DFT results

At the B3LYP level, Cd11In(CN2)12 (space group C2/m, monoclinic) (remark: the magnetic order is undecided) shows a site magnetic moment (max.) of 0.24 μ_B and a magnetization of 0.02 T.